harmonic transition-state theory on r²SCAN+rVV10//rev-vdW-DF2 predicts that the reaction cyclo[CCCCHCH]* → CCHCHCC* on Al-terminated RuAl(100) (remark: the same calculation in rev-vdW-DF2 missed its lab check on barriers) has a log10(k$_f$/s⁻¹) at 200 °C of -1.6, a log10(k$_f$/s⁻¹) at 300 °C of 1.0, a log10(k$_f$/s⁻¹) at 400 °C of 2.9 and a log10 k$_r$ (s⁻¹) for the reverse reaction at 300 °C of 5.5.
harmonic transition-state theory on rev-vdW-DF2 predicts that acac loss from adsorbed AlH(acac), giving AlH* + acac*, on Cu(111) (acac: acetylacetonate) (remark: this method missed its lab check on barriers) has a log10(k$_f$/s⁻¹) at 200 °C of -8.4, a log10(k$_f$/s⁻¹) at 300 °C of -4.6, a log10(k$_f$/s⁻¹) at 400 °C of -1.9 and a log₁₀(k_−1/s⁻¹), reverse step, per site with θ = 1 for each reacting adsorbate, T = 300 °C of 12.1.
harmonic transition-state theory on RPBE//rev-vdW-DF2 gives cyclo[C(CH$_2$CH$_2$)CH(O)CHCHCHCH]* → cyclo[C(CH$_2$CH)CH(O)CHCHCHCH]* + H* on Ru(10$\bar{1}$1) a log10(k$_f$/s⁻¹) at 200 °C of 10.6, a log10(k$_f$/s⁻¹) at 300 °C of 11.1, a log10(k$_f$/s⁻¹) at 400 °C of 11.5 and a log₁₀(k_−1/s⁻¹), reverse step, per site with θ = 1 for each reacting adsorbate, T = 300 °C of 7.7.
harmonic transition-state theory on optB88-vdW//rev-vdW-DF2 predicts that the reaction CoO(Cp)* → Co(Cp)* + O* on Co(0001) (remark: the same calculation in rev-vdW-DF2 missed its lab check on barriers; the barrier may be too low, as DFT didn't follow the whole path; the barrier may be far too high, as the path may not begin at the reactant's lowest pose) has a log10(k$_f$/s⁻¹) at 200 °C of 4.5, a log10(k$_f$/s⁻¹) at 300 °C of 5.9, a log10(k$_f$/s⁻¹) at 400 °C of 6.8 and a log₁₀(k_−1/s⁻¹), reverse step, per site with θ = 1 for each reacting adsorbate, T = 300 °C of 5.4.
harmonic transition-state theory on optB88-vdW//rev-vdW-DF2 predicts that bond cleavage in MoOBr* forming MoBr* + O* on Si-terminated tetragonal MoSi$_2$(112) after preadsorption of 12.1 O atoms nm⁻² (lateral cell area: 1.24 nm²) (remark: the same calculation in rev-vdW-DF2 missed its lab check on clean surfaces' barriers; the surface itself rearranges; the layer rearranges into a higher form than its reference, and a lower one may exist; the layer has a lower arrangement that the search missed; the barrier may be too high, as the path starts above the reactants' lowest state; may include a further rebuilding of the surface; may be too fast, as any rise to the separated fragments isn't counted) has a log10(k$_f$/s⁻¹) at 200 °C of -13.6, a log10(k$_f$/s⁻¹) at 300 °C of -9.0 and a log10(k$_f$/s⁻¹) at 400 °C of -5.8.
harmonic transition-state theory on r²SCAN+rVV10//rev-vdW-DF2 gives cleavage of hydrogen from surface-bound SiH$_2$CH$_3$, with SiHCH$_3$ and H both staying adsorbed, on Mo$_3$Si(110) terminated by silicon (remark: the same calculation in rev-vdW-DF2 missed its lab check on barriers) a log10(k$_f$/s⁻¹) at 200 °C of 11.3, a log10(k$_f$/s⁻¹) at 300 °C of 11.7 and a log10(k$_f$/s⁻¹) at 400 °C of 11.9.
harmonic transition-state theory on r²SCAN+rVV10//rev-vdW-DF2 gives *CH$_2$CH(CH$_2$)O → *CH$_2$CH(CH)O + *H over Mo(321) (remark: the same calculation in rev-vdW-DF2 missed its lab check on barriers) a log10(k$_f$/s⁻¹) at 200 °C of 3.8, a log10(k$_f$/s⁻¹) at 300 °C of 5.4, a log10(k$_f$/s⁻¹) at 400 °C of 6.5 and a log₁₀(k_−1/s⁻¹), reverse step, per site with θ = 1 for each reacting adsorbate, T = 300 °C of 2.6.
harmonic transition-state theory on optB88-vdW//rev-vdW-DF2 predicts that Ti(CH$_3$)Cl$_3$* dissociation to Ti(CH$_2$)Cl$_3$* + H* on the TiN(100) surface exposing both N and Ti (remark: the same calculation in rev-vdW-DF2 missed its lab check on barriers) has a log10(k$_f$/s⁻¹) at 200 °C of -1.6, a log10(k$_f$/s⁻¹) at 300 °C of 0.9, a log10(k$_f$/s⁻¹) at 400 °C of 2.6, a log₁₀(k_−1/s⁻¹), reverse step, per site with θ = 1 for each reacting adsorbate, T = 300 °C of 8.0 and a common logarithm of the reaction probability per molecule striking the surface from the gas at 300 °C of 0.0.
harmonic transition-state theory on rev-vdW-DF2 gives the reaction CH3CC* → CH3C* + C* on Ru/Si-terminated CsCl-type RuSi(110) (remark: this method missed its lab check on barriers; a much lower path may exist) a log10(k$_f$/s⁻¹) at 200 °C of -3.6, a log10(k$_f$/s⁻¹) at 300 °C of -0.8, a log10(k$_f$/s⁻¹) at 400 °C of 1.2 and a log₁₀(k_−1/s⁻¹), reverse step, per site with θ = 1 for each reacting adsorbate, T = 300 °C of 4.3.
harmonic transition-state theory on RPBE//rev-vdW-DF2 predicts that the reaction Ti(N(CH3)2)2Cl2* + H* → Ti(N(CH3)2)Cl2* + HN(CH3)2* on Al-terminated γ-TiAl(110) has a lg(k$_f$/s⁻¹) at 200 °C, site-normalised, unit coverages of 0.4, a lg(k$_f$/s⁻¹) at 300 °C, site-normalised, unit coverages of 3.0, a lg(k$_f$/s⁻¹) at 400 °C, site-normalised, unit coverages of 4.8 and a log₁₀(k_−1/s⁻¹), reverse step, per site with θ = 1 for each reacting adsorbate, T = 300 °C of 0.7.
harmonic transition-state theory on RPBE//rev-vdW-DF2 predicts that Ti(CH$_3$CH(CH$_2$)CH$_3$)Cl$_3$* → TiCl$_3$* + CH$_3$CH(CH$_2$)CH$_3$* on the Al-terminated Al$_3$Ti(110) surface has a log10(k$_f$/s⁻¹) at 200 °C of 9.2, a log10(k$_f$/s⁻¹) at 300 °C of 10.0, a log10(k$_f$/s⁻¹) at 400 °C of 10.6 and a log₁₀(k_−1/s⁻¹), reverse step, per site with θ = 1 for each reacting adsorbate, T = 300 °C of 7.8.
harmonic transition-state theory on RPBE//rev-vdW-DF2 predicts that the reaction BF* → B* + F* on Rh(111) has a log10(k$_f$/s⁻¹) at 200 °C of -15.5, a log10(k$_f$/s⁻¹) at 300 °C of -10.5, a log10(k$_f$/s⁻¹) at 400 °C of -7.1 and a log₁₀(k_−1/s⁻¹), reverse step, per site with θ = 1 for each reacting adsorbate, T = 300 °C of 8.6.
harmonic transition-state theory on r²SCAN+rVV10//rev-vdW-DF2 predicts that cleavage of hydrogen from surface-bound CH$_2$CCH, with CHCCH and H both staying adsorbed, on TaSi$_2$(10$\bar{1}$2) terminated by silicon (remark: the same calculation in rev-vdW-DF2 missed its lab check on barriers; the surface itself rearranges) has a log10(k$_f$/s⁻¹) at 200 °C of 5.0, a log10(k$_f$/s⁻¹) at 300 °C of 6.4, a log10(k$_f$/s⁻¹) at 400 °C of 7.4 and a log₁₀(k_−1/s⁻¹), reverse step, per site with θ = 1 for each reacting adsorbate, T = 300 °C of 4.4.
harmonic transition-state theory on r²SCAN+rVV10//rev-vdW-DF2 predicts that iodine loss from adsorbed TiI$_2$ (TiI$_2$* → TiI* + I*) on the Si/Ti-terminated C54-TiSi$_2$(131) slab with bulk axes a < b < c (remark: the same calculation in rev-vdW-DF2 missed its lab check on barriers) has a log10(k$_f$/s⁻¹) at 200 °C of 3.7, a log10(k$_f$/s⁻¹) at 300 °C of 5.2, a log10(k$_f$/s⁻¹) at 400 °C of 6.3 and a log₁₀(k_−1/s⁻¹), reverse step, per site with θ = 1 for each reacting adsorbate, T = 300 °C of 11.1.
harmonic transition-state theory on rev-vdW-DF2 predicts that the reaction cyclo[CH2CH2CHCHCH]* → CpH* + H* on Si-terminated IrSi(011) (axes b < a < c) (remark: this method missed its lab check on barriers) has a log10(k$_f$/s⁻¹) at 200 °C of 2.9, a log10(k$_f$/s⁻¹) at 300 °C of 4.7, a log10(k$_f$/s⁻¹) at 400 °C of 6.0 and a log₁₀(k_−1/s⁻¹), reverse step, per site with θ = 1 for each reacting adsorbate, T = 300 °C of 4.3.
harmonic transition-state theory on RPBE//rev-vdW-DF2 gives decomposition of surface-bound SiCl to Cl* and Si* on Si-terminated CoSi$_2$ (111) a log10(k$_f$/s⁻¹) at 200 °C of 3.3, a log10(k$_f$/s⁻¹) at 300 °C of 5.0, a log10(k$_f$/s⁻¹) at 400 °C of 6.2 and a log₁₀(k_−1/s⁻¹), reverse step, per site with θ = 1 for each reacting adsorbate, T = 300 °C of 9.0.
harmonic transition-state theory on r²SCAN+rVV10//rev-vdW-DF2 predicts that CH$_3$CH(CH$_3$)CH$_3$* formation via Ta(CH$_3$CH(CH$_2$)CH$_3$)F$_4$* + H* → TaF$_4$* + CH$_3$CH(CH$_3$)CH$_3$* on the Al$_3$Ta(110) surface terminated by aluminum (remark: the same calculation in rev-vdW-DF2 missed its lab check on barriers; a lower minimum lies just before the saddle) has a lg(k$_f$/s⁻¹) at 200 °C, site-normalised, unit coverages of 9.4, a lg(k$_f$/s⁻¹) at 300 °C, site-normalised, unit coverages of 10.1 and a lg(k$_f$/s⁻¹) at 400 °C, site-normalised, unit coverages of 10.6.
harmonic transition-state theory on r²SCAN+rVV10//rev-vdW-DF2 predicts that the surface reaction CHOH* → COH* + H* on the Si-terminated MnP-type RhSi(011) surface (axes b < a < c) (remark: the same calculation in rev-vdW-DF2 missed its lab check on barriers) has a log10(k$_f$/s⁻¹) at 200 °C of -0.9, a log10(k$_f$/s⁻¹) at 300 °C of 1.5, a log10(k$_f$/s⁻¹) at 400 °C of 3.3 and a log₁₀(k_−1/s⁻¹), reverse step, per site with θ = 1 for each reacting adsorbate, T = 300 °C of 7.5.
harmonic transition-state theory on r²SCAN+rVV10//rev-vdW-DF2 predicts that the H-transfer step from adsorbed CH3C(O)CHCCHCH to the Ir(111) surface, CH3C(O)CHCCHCH* → CH3C(O)CHCCHC* + H* (remark: the same calculation in rev-vdW-DF2 missed its lab check on barriers) has a log10(k$_f$/s⁻¹) at 200 °C of 8.9, a log10(k$_f$/s⁻¹) at 300 °C of 9.6, a log10(k$_f$/s⁻¹) at 400 °C of 10.2 and a log₁₀(k_−1/s⁻¹), reverse step, per site with θ = 1 for each reacting adsorbate, T = 300 °C of 8.7.
harmonic transition-state theory on rev-vdW-DF2 predicts that H$_2$O(ad) + O(ad) → 2 OH(ad) on (110)-oriented W (remark: this method missed its lab check on barriers; a lower minimum lies just before the saddle) has a lg(k$_f$/s⁻¹) at 200 °C, site-normalised, unit coverages of 9.1, a lg(k$_f$/s⁻¹) at 300 °C, site-normalised, unit coverages of 9.6 and a lg(k$_f$/s⁻¹) at 400 °C, site-normalised, unit coverages of 9.9.
harmonic transition-state theory on optB88-vdW//rev-vdW-DF2 predicts that the reaction NiCp2* → Ni(cyclo[CCHCHCHCH])(Cp)* + H* on Ni/Si-terminated NiSi(111) precovered with 1.3 (Cp) per nm² (1.54 nm² cell) (remark: the same calculation in rev-vdW-DF2 missed its lab check on clean surfaces' barriers; may be too fast, as any rise to the separated fragments isn't counted) has a log10(k$_f$/s⁻¹) at 200 °C of 7.5, a log10(k$_f$/s⁻¹) at 300 °C of 8.7 and a log10(k$_f$/s⁻¹) at 400 °C of 9.5.
harmonic transition-state theory on rev-vdW-DF2 predicts that cleavage of chlorine from surface-bound SiHCl$_2$, with SiHCl and Cl both staying adsorbed, on Mo$_5$Si$_3$(110) terminated by silicon (remark: this method missed its lab check on barriers) has a log10(k$_f$/s⁻¹) at 200 °C of 3.8, a log10(k$_f$/s⁻¹) at 300 °C of 5.4, a log10(k$_f$/s⁻¹) at 400 °C of 6.5 and a log₁₀(k_−1/s⁻¹), reverse step, per site with θ = 1 for each reacting adsorbate, T = 300 °C of 3.2.
harmonic transition-state theory on RPBE//rev-vdW-DF2 predicts that the reaction SiClI2* → SiClI* + I* on Co/Si-terminated CoSi(100) has a log10(k$_f$/s⁻¹) at 200 °C of 10.3, a log10(k$_f$/s⁻¹) at 300 °C of 10.7, a log10(k$_f$/s⁻¹) at 400 °C of 11.0 and a log₁₀(k_−1/s⁻¹), reverse step, per site with θ = 1 for each reacting adsorbate, T = 300 °C of 10.9.
harmonic transition-state theory on r²SCAN+rVV10//rev-vdW-DF2 gives the surface reaction CHNH(a) → CH(a) + NH(a) on ZrSi$_2$(021) terminated by Si (cell with c < a < b) (remark: the same calculation in rev-vdW-DF2 missed its lab check on barriers) a log10(k$_f$/s⁻¹) at 200 °C of 4.4, a log10(k$_f$/s⁻¹) at 300 °C of 5.9, a log10(k$_f$/s⁻¹) at 400 °C of 6.9 and a log₁₀(k_−1/s⁻¹), reverse step, per site with θ = 1 for each reacting adsorbate, T = 300 °C of -6.6.
harmonic transition-state theory on optB88-vdW//rev-vdW-DF2 predicts that CHCC(ads) → CHC(ads) + C(ads) on mixed-terminated (Al/Sc) Al$_3$Sc(111) (remark: the same calculation in rev-vdW-DF2 missed its lab check on barriers; a much lower path may exist) has a log10(k$_f$/s⁻¹) at 200 °C of 0.5, a log10(k$_f$/s⁻¹) at 300 °C of 2.6 and a log10(k$_f$/s⁻¹) at 400 °C of 4.2.
harmonic transition-state theory on RPBE//rev-vdW-DF2 predicts that hydrogen transfer from adsorbed SiHCH3 to the Si-terminated TiSi(210) surface (b < c < a setting) to form adsorbed SiCH3 has a log10(k$_f$/s⁻¹) at 200 °C of 6.5, a log10(k$_f$/s⁻¹) at 300 °C of 7.6, a log10(k$_f$/s⁻¹) at 400 °C of 8.4 and a log₁₀(k_−1/s⁻¹), reverse step, per site with θ = 1 for each reacting adsorbate, T = 300 °C of 13.1.
harmonic transition-state theory on rev-vdW-DF2 predicts that the reaction Al(CH3CH(CH2)CH3)3* → Al(CH3CH(CH2)CH3)2* + CH3CH(CH2)CH3* on Al-terminated θ-CuAl2(001) precovered with 1.1 acac per nm² (1.83 nm² cell, acac: acetylacetonate) (remark: this method missed its lab check on clean surfaces' barriers; the surface itself rearranges; the barrier may be too high, as the path starts above the reactants' lowest state; the layer rearranges into a higher form than its reference, and a lower one may exist; may be too fast, as any rise to the separated fragments isn't counted) has a log10(k$_f$/s⁻¹) at 200 °C of 6.6, a log10(k$_f$/s⁻¹) at 300 °C of 7.6 and a log10(k$_f$/s⁻¹) at 400 °C of 8.3.
harmonic transition-state theory on rev-vdW-DF2 gives the surface reaction SiH$_3$Cl* → SiH$_2$Cl* + H* on the Ni-terminated δ-Ni$_2$Si(100) surface (axes b < a < c) (remark: this method missed its lab check on barriers; it probably has a faster way to split) a log10(k$_f$/s⁻¹) at 200 °C of 12.9, a log10(k$_f$/s⁻¹) at 300 °C of 13.0, a log10(k$_f$/s⁻¹) at 400 °C of 13.0, a log₁₀(k_−1/s⁻¹), reverse step, per site with θ = 1 for each reacting adsorbate, T = 300 °C of 9.3 and a common logarithm of the reaction probability per molecule striking the surface from the gas at 300 °C of 0.0.
harmonic transition-state theory on r²SCAN+rVV10//rev-vdW-DF2 gives the surface reaction cyclo[CH(SiCl)CHCHCHCH]* → (C5H5)* + SiCl* over the Si-terminated (111) plane of NiSi$_2$ (remark: the same calculation in rev-vdW-DF2 missed its lab check on barriers) a log10(k$_f$/s⁻¹) at 200 °C of 5.3, a log10(k$_f$/s⁻¹) at 300 °C of 6.9, a log10(k$_f$/s⁻¹) at 400 °C of 8.0 and a log₁₀(k_−1/s⁻¹), reverse step, per site with θ = 1 for each reacting adsorbate, T = 300 °C of 8.7.
harmonic transition-state theory on rev-vdW-DF2 predicts that the reaction Al(CH3CH(CH2)CH3)(dmap)* → Al(CH3CH(CH2)CH3)* + dmap* on Al/Ni-terminated NiAl(110) (dmap: 1-dimethylamino-2-propoxide) (remark: this method missed its lab check on barriers; the saddle has no imaginary mode on a rigid slab; a much lower path may exist; DFT didn't follow the whole path) has a log10(k$_f$/s⁻¹) at 200 °C of -1.1, a log10(k$_f$/s⁻¹) at 300 °C of 1.4, a log10(k$_f$/s⁻¹) at 400 °C of 3.2 and a log₁₀(k_−1/s⁻¹), reverse step, per site with θ = 1 for each reacting adsorbate, T = 300 °C of 7.9.
harmonic transition-state theory on RPBE//rev-vdW-DF2 predicts that the reaction NbH3Cp2* → NbH3(cyclo[CCHCHCHCH])(Cp)* + H* on Si-terminated NbSi2(10-12) (remark: the barrier may be far too high, as the path may not begin at the reactant's lowest pose) has a log10(k$_f$/s⁻¹) at 200 °C of 5.7, a log10(k$_f$/s⁻¹) at 300 °C of 7.0, a log10(k$_f$/s⁻¹) at 400 °C of 7.8, a log₁₀(k_−1/s⁻¹), reverse step, per site with θ = 1 for each reacting adsorbate, T = 300 °C of 3.4 and a common logarithm of the reaction probability per molecule striking the surface from the gas at 300 °C of -9.7.
harmonic transition-state theory on rev-vdW-DF2 predicts that *CH$_3$N(C)CH$_2$C → *CH$_3$N(C)CHC + *H over Ni(111) (remark: this method missed its lab check on barriers) has a log10(k$_f$/s⁻¹) at 200 °C of 4.1, a log10(k$_f$/s⁻¹) at 300 °C of 5.6, a log10(k$_f$/s⁻¹) at 400 °C of 6.7 and a log₁₀(k_−1/s⁻¹), reverse step, per site with θ = 1 for each reacting adsorbate, T = 300 °C of 4.3.